Q: What does r2SCAN give for Sc4NiGe3 (Pmm2, No. 25)?
A: The interband ε2 (0.5 eV) is 54, the interband ε2 (0.75 eV) is 48, the interband ε2 (1 eV) is 28, the interband ε2 (1.25 eV) is 22, the interband ε2 (1.5 eV) is 22 and the interband ε2 (2 eV) is 14.

Task: estimate the r2SCAN result for Y3Ni5Si (Imma, No. 74).
Answer: interband ε2 (3 eV) 12 and interband ε2 (5 eV) 6.8

Task: estimate the r2SCAN result for Cu4InGa (C2/m).
Answer: interband ε2 (3 eV) 13 and interband ε2 (5 eV) 6.1

Q: What does r2SCAN give for Ca4MgZn2 (R-3m)?
A: The interband ε2 (3 eV) is 6.0 and the interband ε2 (5 eV) is 2.8.